Q: What does DD-RSH-CAM give for substitutional chlorine on the antimony site in zinc-blende gallium(III) antimonide?
A: The nearest-neighbour Cl–Ga distance, charge state +2 is 2.49 Å, the Cl displacement from the ideal lattice site, charge state +2 is 0.32 Å, the nearest-neighbour Cl–Ga distance, charge state 0 is 2.48 Å, the Cl displacement from the ideal lattice site, charge state 0 is 1.04 Å, the nearest-neighbour Cl–Ga distance, charge state -1 is 2.44 Å and the Cl displacement from the ideal lattice site, charge state -1 is 1.32 Å.

Task: estimate the HSE06 result for substitutional chlorine on the oxygen site in alpha-gallium sesquioxide.
Answer: nearest-neighbour Cl–Ga distance, charge state +1 2.22 Å and Cl displacement from the ideal lattice site, charge state +1 0.16 Å